Calculated properties

[r²SCAN+rVV10] bare α-quartz SiO2(0001), closed by siloxane bridges, C atom (in C3H8N; bonded to 3 H and N) of the adsorbed product of the step Hf(NEtMe)4 → Hf(NEtMe)3* + NEtMe*, coverage 0.70 per nm² (remark: the product may have lower forms): shortest bond length C-H = 1.07 Å, longest bond length C-H = 1.09 Å, bond length C-N = 1.50 Å, height above the adsorbate-free surface's top heavy atom = 1.3 Å
[r²SCAN+rVV10] hydroxylated m-ZrO₂(1̄11) surface with terminal OH, bridging OH and H₂O coverages of 2.3, 2.3 and 2.3 nm⁻², C atom (in C2H5Zn; bonded to 3 H and C) of the adsorbed product of the step O-H* + ZnEt2 → O-ZnEt* + C2H6, adsorbed at a surface density of 0.75 × 10¹⁴ per cm² (remark: the product may have lower forms): shortest bond length C-H = 1.09 Å, longest bond length C-H = 1.10 Å, bond length C-C = 1.53 Å, height above the adsorbate-free surface's top heavy atom = 1.3 Å